Mn2Ni3Cu in P4/mmm, on the lattice of Mn2Pd3Cu; HSEsol (remark: doubtful: it relaxed to a cell whose proportions differ from the given one's by over 8%); net moment: 0.0 μB/atom
tetragonal Mn2FeZn in P4/mmm, tetragonal; WC; net moment: 1.5 μB/atom
orthorhombic MnAu5 in Cmmm, orthorhombic, with the lattice vectors of MnPd5; MVS; net moment: 0.7 μB/atom
CuSiO3 in Pmma, +0.5% biaxial strain in the (001) plane; r²SCAN+rVV10 (remark: not the ground state); net moment: 0.2 μB/atom
HfMnAu4 in P4/mmm, at 4 GPa; HSE12s; net moment: 0.7 μB/atom
monoclinic Ti4S3O3 in C2, monoclinic; MS-PBEl; net moment: 0.1 μB/atom
tetragonal Sr3Cr2O6 in I4/mmm, tetragonal; r²SCAN+rVV10; net moment: 0.5 μB/atom
orthorhombic iron monoboride (FeB) in Pnma, orthorhombic, with the lattice vectors of VB; LDA; net moment: 0.6 μB/atom; vs experiment: unstrained FeB (Pnma): saturation moment per atom = 0.56 μB (extrapolated to 0 K)
tetragonal Co2Pt2CuAl in P4mm, tetragonal; r2SCAN; net moment: 0.7 μB/atom
trigonal VInSbF6 in P3, trigonal, biaxial ε∥ = +2%, (0001) plane; r²SCAN+rVV10; net moment: 0.3 μB/atom
tetragonal InTiAl2Sb4 in I-4, tetragonal; vdW-DF2; net moment: 0.1 μB/atom
Ti2CuPdAl2 in C2/m; PBEsol; net moment: 0.3 μB/atom
rhombohedral BiFeO3 in R3c, -1% uniaxial strain along [0001]; TM; net moment: 0.0 μB/atom; vs experiment: BiFeO3 (perovskite): saturation moment per atom = 0.01 μB (in a saturating field, 5 K, weak ferromagnetism of canted antiferromagnet, epitaxial film, SQUID magnetometry)
tetragonal CoPt8 in I4/mmm, tetragonal; PBEsol; net moment: 0.4 μB/atom
tetragonal Fe2IrZn in P4/mmm, tetragonal; WC; net moment: 1.5 μB/atom
trigonal MnTaGaC in P-3m1, trigonal; PBEsol+SOC; net moment: 0.6 μB/atom
CoInO4 in P21/c, on the lattice of IrInO4; r2SCAN; net moment: 0.3 μB/atom
orthorhombic WRuCoNi in Pmmm, orthorhombic, biaxial ε∥ = +3%, (001) plane; r²SCAN+rVV10; net moment: 0.3 μB/atom
orthorhombic Ni2CoIn3 in Cmmm, orthorhombic, with the lattice vectors of Ni2AuIn3; r²SCAN+rVV10; net moment: 0.4 μB/atom
orthorhombic Mn3HgS3Te in Pmm2, orthorhombic; PBEsol+SOC (remark: not the ground state); net moment: 1.9 μB/atom
monoclinic RuCo2Ni2 in C2/m, monoclinic; r2SCAN; net moment: 1.1 μB/atom
cubic FeOsRhGe in F-43m, cubic; HSE06; net moment: 1.2 μB/atom
cubic FeNi7 in Fm-3m, cubic; BEEF-vdW; net moment: 0.9 μB/atom
Ni3Sn-type Ni3In; r²SCAN-L; net moment: 0.2 μB/atom
tetragonal AlCo2Ni in P4/mmm, tetragonal; r²SCAN-L; net moment: 0.7 μB/atom
rhombohedral CdNiC2O6 in R-3, rhombohedral, biaxial ε∥ = -1%, (0001) plane; PBEsol; net moment: 0.2 μB/atom
ScCo2Hf in Fm-3m; r²SCAN+SOC; net moment: 0.3 μB/atom
tetragonal Fe7Ga in I4/mmm, tetragonal, biaxial ε∥ = +1.5%, (110) plane; r²SCAN+rVV10; net moment: 2.2 μB/atom
EuLiSF in P4/nmm; PBEsol+SOC; net moment: 1.7 μB/atom
hexagonal Co6ZnGaPb4 in P6/mmm, hexagonal; LDA (remark: doubtful); net moment: 0.3 μB/atom
orthorhombic CdGdPtGe2 in F222, orthorhombic; r2SCAN; net moment: 1.4 μB/atom
monoclinic Na2ScMnSe4 in P2/m, monoclinic; r2SCAN; net moment: 0.5 μB/atom